DFT results

r²SCAN predicts that Ba2NbN3 (space group Cmce) has a calculated minimum direct band gap of 2.29 eV.
r2SCAN+rVV10 gives Cs3Sr2I2Cl5 (space group I4/mmm) an electron effective mass in the ab plane of 0.38 m_0 and an electron effective mass me* along the c direction of 0.39 m_0.
r²SCAN gives InSe (space group I4/mmm) a bulk resistivity times mean free path along the axis where the product is largest of 498 ×10⁻¹⁶ Ω m².
r²SCAN predicts that V4Co2C (space group Fd-3m) has a m(Co) of 1.32 μB and a m(C) of -0.05 μB.